Calculated properties

According to DFT-r2SCAN, AgLi2O12P4 (P-1) has a separation of the two highest valence bands in the VBM spin channel of 0.79 eV.